Simulation summary

Compound, Space group, Case, Method, Result
YIn4GaN6, #12, -, HSE, ρ 7.856 g cm⁻³; mean nearest-neighbor separation 2.254 Å; cell parameter a 16.93 Å; unit-cell parameter b 3.271 Å; cell length c 5.675 Å; lattice parameter β (conventional cell) 109.3 °
ordered ScTe0.5S0.5, #194, "(0001)-plane biaxial strain: -3.6%, cell clamped out of plane", DFT-LDA, electronic density of states near the Fermi level (within about 0.2 eV) 0.251 states/eV per atom; energy difference ΔE with respect to the unstrained lattice 38.39 meV per atom; average of the two in-plane principal stresses (tension taken as positive) -9.078 GPa